PBE run on In2GaP2As [Cm, monoclinic] finished: unit-cell parameter a = 15.48 Å, unit-cell parameter b = 4.144 Å, cell length c = 9.927 Å, density = 4.730 g/cm³, average nearest-neighbor distance = 2.499 Å, β (conventional cell) = 105.9 deg
PBEsol run on ZnGeSi2N4 [I-4, tetragonal], 1.5 GPa finished: unit-cell parameter a = 4.678 Å, cell length c = 8.103 Å, density = 4.686 g/cm³, average nearest-neighbor distance = 1.852 Å, d_min(Ge–first shell) = 2.246 Å, longest Ge bond length in the first coordination shell = 2.246 Å